LAK on r²SCAN geometries run on non-crystalline InGaZnO4, Ga atom (neighbours O at 1.82, 1.87 and 1.91 Å; H at 1.57 Å; nearest metal In at 2.91 Å; 1.57 Å from the defect) at interstitial H (charge -1; as H on metal; nearest metals Ga at 1.6 Å, In at 2.1 Å, In at 2.7 Å, Zn at 3.3 Å and In at 3.4 Å) (remark: such values missed their lab check; a learned potential made the glass; usually not the lowest form at this charge) finished: quadrupole coupling C_Q of ⁷¹Ga = 21.7 MHz, field-gradient asymmetry η = 0.54
LAK on r²SCAN geometries run on non-crystalline Ga2O3, Ga atom (bonded to 4 O at 1.78 to 1.89 Å), defect-free quenched configuration #1 (remark: such values missed their lab check; a learned potential made the glass) finished: quadrupole coupling C_Q of ⁷¹Ga = -23.9 MHz
HSE06 on r²SCAN geometries run on amorphous Ga-Zn mixed oxide with a molar Ga-to-Zn ratio of 5:1, Ga atom (bonded to 4 O at 1.84 to 1.94 Å), defect-free quenched configuration #2 (remark: such values missed their lab check; a learned potential made the glass) finished: quadrupole coupling C_Q of ⁷¹Ga = 18.9 MHz
LAK on r²SCAN geometries run on a-In–Ga–Zn–O with cation ratio In:Ga:Zn = 3:2:1, Ga atom (bonded to 5 O at 1.80 to 2.06 Å), defect-free quenched configuration #2 (remark: such values missed their lab check; a learned potential made the glass) finished: quadrupole coupling C_Q of ⁷¹Ga = -25.6 MHz